First-principles data

When a Hf atom (bonded to 4 Cl, and to 3 O of the surface) of intact adsorbed HfCl4 on pristine anatase TiO2(101) (adsorbate coverage of 0.86 per nm²) is calculated with r²SCAN+rVV10, the shortest bond length Hf-Cl is 2.34 Å, the longest bond length Hf-Cl is 2.56 Å, the shortest bond length Hf-O (to the surface) is 2.07 Å, the longest bond length Hf-O (to the surface) is 2.81 Å and the height above the adsorbate-free surface's top heavy atom is 1.3 Å.
We ran PBEsol on the band of the N-C stretch of CH3 bonded to N (mixed with the C-C stretch of CH3 bonded to C; the lower in wavenumber of 2 such; one mode per cell) at the reacting site after the step O-H* + Hf(NEtMe)4 → O-Hf(NEtMe)3* + HNEtMe on Ge(100)-(2×1), with one OH and one H on each dimer, and every OH on the same side of the row (1.3 nm² cell) (remark: the product may have lower forms) and found that its harmonic wavenumber is 1018 cm-1.